Within B1WC, monoclinic KBrI6 (C2/m) is found to have a calculated smallest direct gap of 2.173 eV.